DFT results

When the reaction of HCl with the gallium silicate model compound Ga(OH)2(H2O)-OSi(OH)3 to break the Ga–O bond under aqueous conditions (3 further explicit waters, etchant at 1 mol/L, its parts already together, a path on which the metal first binds the new group) is calculated with ωB97M-V/C-PCM//B3LYP-D4 (remark: this method missed its lab check; the change with temperature is unreliable; the metal has fewer neighbors than in many solids, so may react far more easily than its film; the metal may hold too few waters; ωB97M-V's barriers on metals are below measured ones; forms with a further bridge, which can be much lower, were left out), the log10 of the Eyring rate constant per bond (s⁻¹) at 80 °C and 1 M preassociated etchant is 8.5. When an antiparallel bilayer of HfSe2 midway between AbC AcB and AbC BaC stacking (under a vertical pressure of 8 GPa, sites lettered from the bottom, anions in capitals) is calculated with rev-vdW-DF2 (remark: not checked against measurements; sensitive to the choice of valence shells), the energy (enthalpy) with respect to AbC AcB stacking is 60.49 meV per unit cell and the interlayer distance between facing atomic planes is 2.648 Å. When AB-type thermal ALD of Ru on Ru(0001) (A = Ru(EtCp)2, B = H2) (doses: 10 Pa for 2 s then 100 Pa for 10 s, with 5 s purges) is calculated with a mean-field microkinetic model on r²SCAN+rVV10//rev-vdW-DF2 (worse than guessing on published processes) (remark: this model missed its lab check; the model has no sink for the precursor's carbon, so any that stays limits growth; self-limited growth, with solid C favoured), the net Ru deposition per ALD cycle at 400 °C is 0.67 atoms/nm². We ran DFT (r2SCAN) on an isolated [100] nanowire with a diameter of 1.26 nm, made of MoSi2 [I4/mmm, tetragonal] (30 atoms per repeat, as Mo10Si20) and found that its mean change in bond length after relaxation, relative to the as-cut structure is -1.3 % and its maximum transverse internuclear separation d_max in the wire is 11.7 Å. When gaseous GaCl2 (name: gallium dichloride) is calculated with r²SCAN-D4//ωB97X-D3(BJ) (remark: not checked against measurements), the ionization energy without geometry relaxation is 9.42 eV, the adiabatic ionization energy is 8.27 eV, the vertical electron affinity is 2.31 eV, the electron affinity (adiabatic) is 2.94 eV and the VDE (anion) is 3.50 eV. When an O atom (bonded to 1 Ga and 3 Zn; 3.26 Å from the defect) at an O vacancy (charge +2; the missing O was bonded to 1 In, 2 Ga and 1 Zn; nearest metals Ga at 1.9 Å, Ga at 2.2 Å, Zn at 2.3 Å, In at 2.7 Å and Ga at 3.0 Å) in a-InGaZnO (In:Ga:Zn = 2:3:1) is calculated with DFT (r2SCAN) (remark: not checked against measurements; a learned potential made the glass; without the cell's charged background, about 0.2 eV higher per unit of positive charge; with the core hole its sign may differ), the O 1s binding energy shift without final-state effects, relative to the O average in the defect-free film is 0.60 eV and the ΔE_B(O 1s, initial state) with respect to the same site in the defect-free cell is -0.02 eV. When gaseous BBr3(NCMe)⁺ (doublet, cation of: (acetonitrile)tribromoboron) is calculated with ωB97X-D3(BJ), the zero-point vibrational energy is 1.477 eV. When Ga_i in diamond cubic Si [Fd-3m, cubic] (charge +1, atom: Ga with 10 Si at 2.49 to 2.78 Å, part of the defect) is calculated with PBEsol ΔSCF on r²SCAN geometries (remark: such values missed their lab check, which had only other elements; one k-point can split like atoms by about 0.3 eV), the ΔE_B(Ga 2p) relative to Ga_Si (q = -1) is 1.58 eV. When SnO2(110) (rutile, fluorinated, initial terminal F: 4.7 nm⁻², initial bridging F: 4.7 nm⁻², HF adsorbed: 4.7 nm⁻²) (1.29 nm² cell) is calculated with r²SCAN+rVV10 (remark: a rebuilt layer, which a real surface needn't reach; sensitive to the slab's thickness), the mean Bader charge before modification of surface O bonded to 1 H of the added atoms is -1.30 e, the avg. Bader partial charge, surface O carrying 1 added H, after modification is -1.29 e, the average initial length of the O–Sn back bonds left unbroken by the modification, for surface O atoms that bond to 1 added H is 2.047 Å and the d_bb(O–Sn), mean over intact back bonds, after modification, surface O bonded to 1 added H is 2.067 Å. We ran detailed balance with unit sticking on rev-vdW-DF2 on PF3 adsorbed on CoSi(100) exposing both Co and Si atoms (remark: this method missed its lab check on binding energies) and found that its base-10 logarithm of the desorption rate constant in s⁻¹ at 200 °C is -2.2, its base-10 logarithm of the desorption rate constant in s⁻¹ at 300 °C is 1.0 and its base-10 logarithm of the desorption rate constant in s⁻¹ at 400 °C is 3.3. When an O atom (bonded to Ru; accepting 2 H bonds from N) of intact adsorbed RuO4 on amorphous Si3N4 slab terminated by NH2 (4.3 nm⁻²) and NH (4.3 nm⁻²) (coverage 0.86 per nm²) is calculated with PBEsol ΔSCF on r²SCAN+rVV10 geometries (remark: its lab check passed, but had no case like this; one small patch, and a learned potential made the glass; the surface is metastable, as it has a lower form; a bond of the surface opens; less sure, as electrons probably drifted into a level that the hole pulls down), the BE(O 1s) relative to E_vac of the surface prior to adsorption (single-line experimental calibration) is 534.51 eV. When the reaction O-H* + RuCp2 → O-Ru(C5H5)* + CpH (RuCp2 = bis(cyclopentadienyl)ruthenium) at a full inhibitor layer of acetic acid (bound by AcOH + OH* → C2H3O2* + H2O; 3.4 per nm²), less one molecule per cell, on non-crystalline SiO2 with 4.1 surface OH groups per square nanometer (1.45 nm² cell, gas at 10 Pa) is calculated with transition-state theory on ωB97M-V//r²SCAN+rVV10 (remark: not checked against measurements; one patch of a glass that a learned potential made; the slab has a lower form; with estimated vibrations), the log10 of the site-normalized net reaction rate in s⁻¹ at 150 °C, with competing channels neglected is -24.2, the log10 of the site-normalized net reaction rate in s⁻¹ at 250 °C, with competing channels neglected is -19.8 and the log10 of the site-normalized net reaction rate in s⁻¹ at 350 °C, with competing channels neglected is -16.7. When monoclinic (P21/c) ZrO2 with Si on 6.25% of the cation sites and Sn on 6.25% of the cation sites (stress-free, one quasi-random Zr28Si2Sn2O64 cell) is calculated with DFT (r2SCAN) (remark: not checked against measurements; the monoclinic phase is strongly distorted; a more distorted form of the stress-free monoclinic phase is lower), the direction-averaged optical permittivity is 4.72. When O (interstitial) at the CoSi2/3C-SiC coincidence interface ((111)∥(111), both Si-terminated) (one solute atom per 1.10 nm², matched at 9:13 surface cells, rotated by 13.9°, SiC strained by 1.5% and 1.5%) is calculated with RPBE (remark: the same calculation in r2SCAN missed its lab check; an idealized interface, with no sites tried inside the SiC), the Rice-Wang strengthening energy per solute atom (positive = strengthening, negative = embrittling), solute remaining on the CoSi2 surface is 0.01 eV. We ran ωB97M-V without VV10//ωB97X-D3(BJ) on gaseous ZnHPh (name: hydrido(phenyl)zinc) (remark: not checked against measurements) and found that its orientationally averaged static electronic polarizability is 14.3 Å3. When the reaction Ti(CH3CH(CH3)OH)(CH3CH(CH3)O)2(NH)* → Ti(CH3CH(CH3)O)2(NH)* + CH3CH(CH3)OH* on N/Ti-terminated TiN(100) is calculated with optB88-vdW//rev-vdW-DF2 (remark: this method puts whole depositions too far uphill), the ΔE_rxn (species adsorbed separately) is 0.50 eV.